First-principles data

HSE06 ΔSCF gives a Si atom (bonded to 3 Si at 2.28 to 2.35 Å; 0.0 Å from the defect's centre; 1.2 Å into the Si from the interface) at a Si dangling bond (backed by three Si, a centre of the Pb family) (charge -1; 1.2 Å into the Si from the interface) in a stack of model 2 of the SiO2/Si(001) interface (remark: atoms' shifts narrowly missed their lab check; one small model of the interface; the frozen core made Si's shifts 12% too large in test molecules) a Si 2p core-level shift relative to the same atom in the defect-free structure of -1.52 eV.